Computed values

atomic H on the stepped Ir(211) surface, least tightly bound of 7 adsorbed H per cell (9.6 per nm²), on its energetically most favorable site, with the others kept on the surface by rev-vdW-DF2 => perpendicular height of hydrogen measured from the outermost atoms of the clean surface 0.31 angstrom, shortest H–Ir distance 1.78 angstrom, distance between H and its nearest H neighbour in the adsorbed layer 2.26 angstrom, Bader net atomic charge Q(H) -0.08 e